compound	case	theory	remark	D_0 [eV]
the gas-phase dissociation B2(OH)4 → B(OH)2 + B(OH)2	parent molecule: tetrahydroxydiboron	PBE0-D3(BJ)//ωB97X-D3(BJ)	not checked against measurements	4.21